DFT results

Calculations on an O atom (bonded to 2 In, 1 Ga and 1 Zn; 3.34 Å from the defect) at an O vacancy (charge +2; the missing O was bonded to 3 In and 1 Ga; nearest metals In at 2.2 Å, Ga at 2.2 Å, In at 2.4 Å, In at 2.9 Å and Zn at 3.5 Å) in non-crystalline InGaZnO4 with DFT-r2SCAN (remark: not checked against measurements; a learned potential made the glass; without the cell's charged background, about 0.2 eV higher per unit of positive charge; with the core hole its sign may differ) yield an O 1s BE shift (initial state only) vs. mean O BE of the defect-free film of 0.70 eV and a ΔEB(O 1s, initial state) with respect to the same site in the defect-free cell of -0.04 eV.